Computed values

r2SCAN+U predicts that FeCuF$_6$ in P2/c, No. 13 has a volume of 12 Å³ per atom.